HSE06 gives tetragonal Nb2Pt (space group I4/mcm) (at 6 GPa) a lowest optical phonon at the zone centre (negative if imaginary) of 97.40 cm⁻¹.
PBEsol gives half-Heusler ZrRuTe a bulk modulus of 157 GPa.